v2-sregTM gives Ge4Pb in Imm2 a calculated energy gap of 0.00 eV.

TASK gives a neutral oxygen vacancy (next to 1 Al and 2 V) in AlO4V in P2/c (24-atom cell) a net magnetic moment of the simulation cell (spin only) of 2 Bohr magnetons and a highest spin moment of any atom of 1.031 Bohr magnetons.

r²SCAN gives a neutral Cu interstitial in Ba2Sr2Cu in P4/mmm (30-atom cell, from the pure elements) a defect formation enthalpy ΔHf of 0.25 eV.

HSE12s predicts that BaTi4S8 in R-3m has a bulk modulus B0 of 46 GPa.

HSE06 predicts that Zr4Co3RuSi4 in P-1 has a calculated energy gap of 0.00 eV.

r2SCAN+D3(BJ)-ATM gives neutral antisite hafnium on the copper sublattice (11-fold site) in Al2Cu4HfSr in P-6m2 (32-atom cell) a near-Fermi-level density of states (DOS, window half-width ≈ 0.4 eV) of 0.508 states/eV per atom.

MACE-MPA-0+D3(BJ) (machine-learned potential) gives Bi2S2Te in R-3m a GH of 12.44 GPa, a Young's modulus (Voigt–Reuss–Hill average) of 31.31 GPa, an elastic stiffness c11 of 63.02 GPa, an elastic stiffness c12 of 23.61 GPa, an elastic stiffness c13 of 16.54 GPa and an elastic stiffness c33 of 15.03 GPa.

PBEsol+DMFT predicts that a tin dopant on a chromium site in Cr4MnS8Zn in I-4m2 (1 in 8) has a largest lasting magnetic moment of any d shell in the paramagnetic regime of 4.709 Bohr magnetons and a largest unscreened (instantaneous) d-shell local moment of 4.742 Bohr magnetons.

LDA predicts that N4TaZr4 in I4/m has a near-Fermi-level density of states (DOS, window half-width ≈ 0.2 eV) of 0.324 states/eV per atom.

r2SCAN+rVV10 predicts that ordered MoTe1.5S0.5 in Cm has a formation energy of -0.47 eV per atom.

MS-PBEl predicts that a neutral tantalum vacancy (next to 1 S and 5 Se) in Hf3S2Se8Ta2 in Cm (30-atom cell) has a near-Fermi-level density of states (DOS, window half-width ≈ 0.4 eV) of 0.252 states/eV per atom.

PET-OMAD-S (machine-learned potential) gives AlCaSiZn2 in I-4m2 a bulk modulus B0 of 68 GPa.

HSE06 predicts that a tellurium dopant on an antimony site (next to 1 Al and 3 Ga) in Al3As6Ga5Sb2 in Pm (1 in 4) has a substitution energy E_sub of 0.64 eV.

HSEsol gives C6Cr23 in Fm-3m a near-Fermi-level density of states (DOS, window half-width ≈ 0.4 eV) of 0.485 states/eV per atom.

GGA-PBEsol predicts that LaSb6Y5 in C2/m has a near-Fermi-level density of states (DOS, window half-width ≈ 0.4 eV) of 0.165 states/eV per atom.

r2SCAN+D3(BJ) gives BiCa4F4Sb3Se8 in I4mm an energy of mixing ΔE_mix (reference states: CaBiSe2F and CaSbSe2F, both in space group P4/nmm) of 2.637 meV atom⁻¹.